Compound  Symmetry  Theory  Formation energy [eV atom⁻¹]
Lu6P3As2Bi  C2/m  GGA-PBEsol  -1.37
CoMnNi4  Pm  r²SCAN  -0.05